Computed values

Al0.867B0.133N (P6_3mc, No. 186), random alloy
functional: HSE06
calculated Eg^SOC: 5.76 eV
calculated bowing constant of the band gap: 3.80 eV

Ba2Bi (I4/mmm), (101) surface, ending in half a plane of Ba over Ba and Bi
functional: r2SCAN+rVV10
γ_surf: 0.5 J m⁻²